Compound  Space group  Case  Theory  Remark  Result
BaAgGa  P4/nmm, no. 129  -  r2SCAN  -  bulk resistivity × MFP, c direction 83.81 10⁻¹⁶ Ω m²
Ba₄YLu₃O₁₀  C2, no. 5  -  MACE-MPA-0 (machine-learned potential)  -  atomic volume 18.5 Å3/atom
GaAl₃As₃Sb  P3m1, no. 156  -1.2% biaxial strain in the (0001) plane  PET-MAD-S 1.6 (machine-learned potential)  -  energy difference ΔE with respect to the unstrained lattice 3.162 meV per atom; average in-plane stress (σxx + σyy)/2 (tensile > 0) -1.751 GPa
marcasite-type RuN₂  -  at 9 GPa  r2SCAN  -  frequency of the lowest Γ-point optical mode (negative values denote imaginary frequencies) 193.4 1/cm
Mg3Nb2  R-3m  -  LDA  -  density of states within about 0.2 eV of the Fermi energy 0.748 states/eV per atom
NaLiSrBr₄  Cm, no. 8  -  HSE06  -  theoretical electronic band gap 5.45 eV
Cu₂Ga₃  P-3m1, no. 164  -  PET-OMAD-S (machine-learned potential)  without LO-TO splitting  ω_max(Γ) 220 1/cm
Li₃Ga  Fm-3m, no. 225  -2.4% biaxial strain in the (110) plane  PBEsol  -  frequency of the lowest Γ-point optical mode (negative values denote imaginary frequencies) 210.0 1/cm
NbRuIrCo  Pmmm, no. 47  -  HSE06  -  theoretical electronic band gap 0.00 eV
CoAuIn4  P4/mmm  -  PBEsol  -  atomic volume 21.0 Å3/atom
Ca₃AlO  Pm-3m, no. 221  on the lattice of Ca3InO  HSE06  -  density of states within about 0.2 eV of the Fermi energy 0.366 states/eV per atom
P₂Te₂SeS  P-1, no. 2  -  r2SCAN  without LO-TO splitting  ω_max(Γ) 473 1/cm
Mg₂Zr₂Zn  I4/mmm, no. 139  -  HSE06  -  formation energy per atom -0.08 eV/atom
CdGaAsS  R3m, no. 160  -  PET-OMAD-S (machine-learned potential)  -  elastic stiffness coefficient c44 22.31 GPa; Voigt-Reuss-Hill Poisson ratio ν_VRH 0.312; longitudinal sound speed in the polycrystalline material 4.335 km s⁻¹; polycrystalline transverse sound velocity 2.265 km s⁻¹; Debye temperature (elastic) 262.9 K
Mo₃S₅Se  R3, no. 146  on the lattice of Zr3S5Se  r2SCAN+rVV10  without LO-TO splitting  ω_max(Γ) 448 1/cm
Al4PAs3  Pmm2  -3% uniaxial strain along [001]  PET-MAD-S 1.6 (machine-learned potential)  -  energy difference ΔE with respect to the unstrained lattice 4.566 meV per atom; σ (uniaxial, tension positive) -2.113 GPa